| compound | functional | remark | bond dissociation energy at 0 K [eV] |
|---|---|---|---|
| bond scission in a free Si(SiH3)Cl molecule to form SiCl and SiH3 | CCSD(T)//ωB97X-D3(BJ) | not checked against measurements | 2.42 |